First-principles data

Heusler GaCu2Sc(110) slab, 10.8 Å thin film; DFT-HSE06; calculated Eg: 0.00 eV